DFT results

Within r²SCAN ΔSCF on r²SCAN+rVV10 geometries, a Zr atom (in C6H17N2OZr; bonded to 2 N and O, and to 2 O of the surface) of the adsorbed product of the step O-Zr(NEtMe)3* + H2O → O-Zr(NEtMe)2(OH)* + HNEtMe (earlier: Zr(NEtMe)4 binds at O-H and loses NEtMe as HNEtMe) on non-crystalline InGaZnO4 carrying 6.9 OH per nm² of surface (surface coverage 0.86 nm⁻²) (remark: not checked against measurements; one small patch, and a learned potential made the glass; the surface is metastable, as it has a lower form; the product may have lower forms; less sure for a transition metal in a compound) is found to have a core-level Zr 3d5/2 binding-energy shift (relative to Zr bonded to 4 N in gaseous Zr(NEtMe)4) of 0.63 eV, an initial-state part of the Zr 3d5/2 shift (relative to Zr bonded to 4 N in gaseous Zr(NEtMe)4) of 1.14 eV and a final-state (screening) part of the Zr 3d5/2 shift (relative to Zr bonded to 4 N in gaseous Zr(NEtMe)4) of -0.51 eV.

A Cl atom occupying an O lattice site in monoclinic Ga2O3 (charge state +1, on the three-coordinate oxygen site next to two octahedrally coordinated gallium atoms) was studied in DFT (r2SCAN), where its on-site force constant of Cl along the softest direction equals 7.1 eV/Å², its on-site force constant of Cl along the intermediate principal axis equals 8.6 eV/Å² and its largest eigenvalue of the on-site force-constant matrix of Cl equals 15.0 eV/Å².

The reaction O-SiH2(NEt2)* + NH2 → O-SiH2(NEtCHMe)* + NH3 (hydrogen abstraction by a radical; following O-H* + SiH2(NEt2)2 → O-SiH2(NEt2)* + HNEt2; the grafted Si is bonded to one O of the surface) on hydroxylated α-cristobalite SiO2(101) (single silanols, 4.9 OH/nm²) (cell area 1.63 nm²) was studied in r²SCAN+rVV10, where its highest occupied level of the slab relative to the vacuum level after the reaction and removal of any gaseous product equals -3.80 eV, its slab LUMO energy relative to vacuum after the reaction step (any gaseous product removed) equals -1.43 eV and its outward dipole moment change Δμ per cell after the reaction step, relative to the surface before it, excluding any gas-phase product equals -0.10 e Å.

Within DFT (r2SCAN), a Sn atom occupying a Hf lattice site in monoclinic HfO2 (P2_1/c, No. 14) (net charge -2 e) (remark: such values missed their lab check) is found to have an O 1s XPS binding energy shift from the pristine host (initial-state approximation, one atom 3.6 Å away from the defect center) of -0.29 eV, an O 1s XPS binding energy shift from the pristine host (initial-state approximation, one atom 4.4 Å away from the defect center) of -0.58 eV and an O 1s XPS binding energy shift from the pristine host (initial-state approximation, one atom 4.5 Å away from the defect center) of -0.55 eV.